[DFT-r2SCAN] Ca3MgIr3 (Cmcm): second-order elastic constant C44 = 33.6 GPa, second-order elastic constant C55 = 31.0 GPa, second-order elastic constant C66 = 35.7 GPa
[r2SCAN+U] SrFe(CO3)2 (#2): second-order elastic constant C44 = 30.6 GPa, second-order elastic constant C55 = 31.4 GPa, second-order elastic constant C66 = 42.6 GPa, second-order elastic constant C14 = -23.4 GPa, second-order elastic constant C15 = 17.6 GPa, second-order elastic constant C16 = -6.1 GPa
[r2SCAN+rVV10] SnBSe3 (P1): second-order elastic constant C45 = 0.3 GPa, second-order elastic constant C46 = 3.0 GPa, second-order elastic constant C56 = -0.9 GPa
[r2SCAN+rVV10] ytterbium dibromide (YbBr2) (#58): second-order elastic constant C44 = 11.7 GPa, second-order elastic constant C55 = 8.3 GPa, second-order elastic constant C66 = 29.9 GPa